DFT results

Calculations on (111) cleavage through a layer of substitutional S on Cu sites in cubic Cu in Fm-3m (9.04 S atoms/nm² (1 per 2 primitive surface cells), charge-neutral supercell, cleaved between atomic layers 2.06 Å apart) with r2SCAN+rVV10 on r2SCAN geometries (remark: not checked against measurements) yield a relaxed work of separation (both faces together) of 1.759 J/m².